Crystal & System & Functional & Remark & Result \\
\hline
Si(001) with an overlayer of HfO$_2$ & Si dangling bond (backed by three Si) with N in place of the Si (charge 0; 1.2 Å into the Si from the interface; nearest its centre are N at 0.0 Å, Si at 1.8 Å and Si at 1.8 Å) in a stack & PBEsol on HSE06 geometries & atoms' shifts narrowly missed their lab check; one small model of the interface & initial-state Si 2p BE shift due to the defect for the atom with the lower of 2 distinct values 3.8 Å from its center -0.26 eV; defect-induced Si 2p core-level binding energy shift (initial-state approximation, single atom at 3.8 Å from the defect centre, higher-valued of 2 groups there) 0.06 eV; initial-state O 1s BE shift due to the defect for the atom with the lower of 2 distinct values 4.0 Å from its center -0.46 eV; defect-induced O 1s core-level binding energy shift (initial-state approximation, single atom at 4.0 Å from the defect centre, higher-valued of 2 groups there) -0.09 eV; change in initial-state Hf 4f binding energy caused by the defect at one atom 4.3 Å from its centre -0.26 eV \\
SiO2 on Si0.75Ge0.25(110) strained to Si & Si dangling bond (backed by three Si, a centre of the Pb family) with added F (charge 0; 0.1 Å into the Si0.75Ge0.25 from the interface; nearest its centre are F at 0.8 Å, Si at 0.8 Å and Si at 2.6 Å) in a stack & PBEsol on HSE06 geometries & atoms' shifts narrowly missed their lab check; one small model of the interface & change in initial-state Si 2p binding energy caused by the defect at one atom 4.0 Å from its centre -0.05 eV; change in initial-state Si 2p binding energy caused by the defect at one atom 4.4 Å from its centre 0.01 eV; change in initial-state Ge 2p binding energy caused by the defect at one atom 4.4 Å from its centre 0.03 eV \\